Simulation summary

Compound, Symmetry, Functional, Remark, Magnetic moment [μ_B/atom]
Mn3HgS3Te, Pmm2, PBEsol+SOC, not the ground state, 1.86
TiPtS2Te2, P3m1, HSE06 hybrid DFT, -, 0.04